Simulation summary

* AlGeTe (P3m1): DFT-HSE06 calculated band gap 1.25 eV